Calculations on In2PCl [P-6m2] with LDA yield a formation energy of -0.25 eV/atom.